First-principles data

RbTl₃La₂In₂O₈ in C2/m
functional: DFT (PBEsol)
remark: doubtful: the cell and its end members may not have kept one structure
energy of mixing ΔE_mix (reference states: Rb₂LaInO₄ and Tl₂LaInO₄, both in space group P2/m): 0.319 meV atom⁻¹

Rb₃TlLa₂In₂O₈ in C2/m
functional: hybrid DFT (HSE06)
remark: doubtful: the cell and its end members may not have kept one structure
energy of mixing ΔE_mix (reference states: Rb₂LaInO₄ and Tl₂LaInO₄, both in space group P2/m): 0.460 meV atom⁻¹